DFT results

mBJ run on rhombohedral InLiH₂F₂ (R3m), at 8 GPa finished: hole effective mass mh* harmonically averaged over directions = 1.152 mₑ